{"formula": "amorphous SiO2 with 4.1 OH per nm²", "case": "reaction O-H* + Ru(EtCp)2 → O-Ru(EtCp)* + EtCpH (Ru(EtCp)2 = bis(ethylcyclopentadienyl)ruthenium) at a full inhibitor layer of 1,3-dimethylimidazol-2-ylidene (bound by IMe + H* → C5H9N2*; 0.7 per nm²), 1.45 nm² cell", "xc": "r2SCAN+rVV10", "remark": "one patch of a glass that a learned potential made; the slab has a lower form", "reacting H···C separation at the transition state [Å]": 1.36, "reacting Ru···O separation at the transition state [Å]": 2.16, "reacting O···H separation at the transition state [Å]": 1.23, "minimum reacting Ru-C separation at the transition state among 5 [Å]": 2.20, "TS Ru–C distance (reacting, longest of 5) [Å]": 3.05}